Computed values

Ni (Fm-3m, no. 225), type A step (close-packed edge, {100}-type riser) between (111) terraces, no reconstruction, monolayer-high, from the (112) vicinal surface with 5.7 Å wide terraces
functional: r²SCAN+rVV10 on rescaled PBEsol geometries
remark: such dipoles came out smaller than the few measured ones
step dipole per period along the edge (positive values lower the work function): 0.114 D